Calculated properties

[DFT (PBEsol)] ordered Mg0.4Cd0.6Se [No. 119] (remark: without LO-TO splitting): highest zone-center phonon = 310 cm⁻¹